Formula	Space group	Method	Result	observed
bismuth sulphide (Bi2S3)	P-3m1	r2SCAN+rVV10	εs 50	Bi2S3 (Pnma): static permittivity 100 (single crystal)
ScSn	I41/amd	r²SCAN	total magnetic moment per atom 0.0 μB per atom	-
B2 LiMg	Pm-3m	r²SCAN	total magnetic moment per atom 0.0 μB per atom	-
RaBaN2H2	P4mm	GGA-PBEsol	formation enthalpy -0.6 eV per atom	-
PbLaAgCl6	P3	HSE	computed direct band gap 4.98 eV	-
CrB-type YGe	Cmcm	r²SCAN	root mean square Fermi velocity 5.50 10⁵ m/s; largest plasma frequency divided by the smallest 2.83	-
GaTeI	P21/c	r2SCAN+D4	smallest separation ΔE_min to the next band for near-edge hole states 0.00 eV; smallest principal effective mass of holes 1.25 m_e; effective hole mass mh* along the direction of largest mass 2.04 m_e; energy separation to the next band at the valence band maximum 0.03 eV; average in-plane me* 0.69 m_e	-
BaAu	Pnma	r²SCAN	total magnetic moment per atom 0.0 μB per atom	-
ScTiTaO6	C2/m	GGA-PBEsol	ε∞ 6.02; minimum optical phonon frequency at q = 0 48 cm-1; highest phonon frequency at Γ with the non-analytical term correction 825 cm-1; average frequency ω_avg of the polar lattice vibrations 197 cm-1	-
ordered BiOI0.5Cl0.5	P4mm	r2SCAN+rVV10	energy separation to the next band at the valence band maximum 0.76 eV; closest approach in energy of the next band to the lowest conduction band in the vicinity of the CBM 0.69 eV; smallest separation ΔE_min to the next band for near-edge hole states 0.52 eV; average in-plane mh* 0.52 m_e	-
CsCu2S2	Imm2	r2SCAN+rVV10	photon-energy span of the optically clear window above the lowest-lying plasmon mode 0.16 eV; width of the hyperbolic energy window 0.71 eV; CIE 1976 a,b chroma 6; lightness L* 48; a* -4; b* value 4	-
Na3TlF6	P-31c	r²SCAN	total magnetic moment per atom 0.0 μB per atom	-
plumbous oxide (PbO)	P4/nmm	r²SCAN	ε∞ 5.55; min. optical phonon freq. 83 cm-1; highest phonon frequency at Γ with the non-analytical term correction 488 cm-1	-
CuCdSb	F-43m	r²SCAN	logarithmic average phonon frequency ω_log in r2SCAN 10.0 meV; electron–phonon coupling constant times mean square phonon energy in r2SCAN 48 meV²	-
Mg4P2Te	R-3m	a calculation of effective masses (r2SCAN on HSE06's structure, without spin-orbit coupling)	smallest principal effective mass of holes 0.23 m_e; effective hole mass mh* along the direction of largest mass 1.89 m_e; energy separation to the next band at the valence band maximum 0.12 eV; closest approach in energy of the next band to the lowest conduction band in the vicinity of the CBM 0.63 eV; smallest separation ΔE_min to the next band for near-edge hole states 0.03 eV	-
Cs2HgTe2	I4/mmm	r²SCAN	formation enthalpy -0.9 eV per atom	-